Computed values

pyridine adsorbed on chlorinated α-Al2O3(0001), with 5.1 terminal Cl and 5.1 bridging OH per nm², not dissociated, surface concentration 0.73E14 cm-2 by r²SCAN+rVV10 (remark: not checked against measurements; at best metastable, as a reacted form is lower in r2SCAN+rVV10) -> adsorbate binding energy Eb (more negative = stronger binding) -1.15 eV
aqueous oxidation of the Si-Si bond of SiH2-SiH2 in the ring SiH2(SiH2)5 (a cluster model of amorphous silicon) by H2O2, 1 M etchant, 3 extra explicit solvent waters, competing path to the lowest found, oxidation in multiple steps by ωB97M-V/SMD//B3LYP-D4 (remark: this method missed its lab check) -> overall free-energy barrier ΔG‡ (25 °C, largest climb from the reactants or any earlier minimum) 131.0 kJ/mol
In-Ga-O in the amorphous phase (In:Ga at. ratio 2:1), In atom (neighbours O at 2.04, 2.05, 2.10, 2.16 and 2.35 Å; nearest metal In at 3.07 Å; 2.32 Å from the defect) at interstitial H (charge +1; as a hydroxyl; nearest metals In at 2.3 Å, Ga at 2.4 Å, Ga at 2.7 Å, In at 3.0 Å and In at 3.2 Å) by LAK ΔSCF on r²SCAN geometries (remark: not checked against measurements; a learned potential made the glass; without the cell's charged background, about 0.2 eV higher per unit of positive charge) -> EB(In 3d) − ⟨EB(In 3d, defect-free film)⟩ -0.03 eV
cubic yttria, Si substitutional on Y paired with a Ge substitutional on Y, charge 0, C1 symmetry, local vibrational mode: the 3rd highest of 4, mainly a stretch of O-Si by DFT-r2SCAN (remark: its lab check passed, but had no case like this) -> harmonic frequency ω 767 1/cm, harmonic wavenumber for ²⁸Si → ³⁰Si isotopic substitution at the Si atom of the defect 759 1/cm
α-cristobalite SiO2(101) with a single-silanol density of 4.9 nm⁻², reaction O-H* + SiMe3(NHSiMe3) + H2O → O-SiMe3* + SiMe3(NH2) + H2O (first ligand exchange), 1.63 nm² supercell by HSE06-D3(BJ)//r²SCAN+rVV10 with a ωB97M-V cluster correction (remark: r2SCAN+rVV10 missed its lab check on barriers; a lower path may exist) -> energy barrier relative to the adsorbed reactants 0.94 eV, transition state energy ETS referenced to the non-interacting reactants -0.66 eV, reverse energy barrier from the product state before desorption 1.75 eV, overall barrier for reaction and desorption, taken as the largest uphill energy difference from any earlier to any later state 1.58 eV
adsorbed SiH2Cl2 on the silicon-terminated (110) surface of Mo3Si already bearing 3.0 CO per square nanometer, surface cell area 1.35 nm² by rev-vdW-DF2 (remark: an adsorbed state may be short-lived; it may split as it lands) -> shortest interfacial Si–Mo bond, adsorbate Si to surface Mo 2.60 angstrom, shortest Si-Si bond length at the adsorbate/surface interface 2.74 angstrom, shortest interfacial H–Mo bond, adsorbate H to surface Mo 1.82 angstrom, intramolecular Cl–Si bond length of the adsorbed species 2.10 angstrom, intramolecular Si–H bond length of the adsorbed species 1.69 angstrom
a-HfO2 with OH coverage of 6.7 nm⁻², S atom (bonded to O and 2 Cl) of intact adsorbed SOCl2, coverage 0.84 × 10¹⁴ cm⁻² by PBEsol ΔSCF on r²SCAN+rVV10 geometries (remark: not checked against measurements; one small patch, and a learned potential made the glass; at best metastable, as a reacted form is lower; less sure, as electrons probably drifted into a level that the hole pulls down) -> ΔBE(S 2p3/2) vs. S bonded to O and 2 Cl in SOCl2(g) -2.16 eV
single palladium solute atom on a substitutional site 1.4 Å below the (100) surface of molybdenum by BEEF-vdW on rescaled rev-vdW-DF2 geometries (remark: the same calculation in rev-vdW-DF2 missed its lab check on pure metals) -> E_f(Pd_Mo) with respect to solid Pd and Mo 0.67 eV, E_segr from a like site at 4.6 Å depth to this site (negative if exothermic) -0.22 eV